Computed values

At the r²SCAN level, an O vacancy near the interface of amorphous Al2O3 on amorphous InGaZn4O7 (6.7 Å into the amorphous InGaZn4O7 from interface 2, at a site bonded to 1 Ga + 1 In + 1 Zn) (remark: one site in one model; shallow levels aren't counted; a lower structure may be missing) shows a stable charge with the Fermi level at the VBM of amorphous InGaZn4O7 of 2 e and a stable charge with the Fermi level at the CBM of amorphous InGaZn4O7 of 0.00 e. At the r²SCAN level, missing O atom with N added, near the boundary of amorphous HfO₂ on amorphous InGaZn₄O₇ (within non-crystalline HfO₂, 1.0 Å from interface no. 1) (remark: one site in one model; shallow levels aren't counted; a nearby site is lower; a lower state of another sort isn't counted; includes a wider rearrangement of the stack) shows a stable charge with the Fermi level at the VBM of amorphous InGaZn4O7 of 3 e and a stable charge with the Fermi level at the CBM of amorphous InGaZn4O7 of -1 e.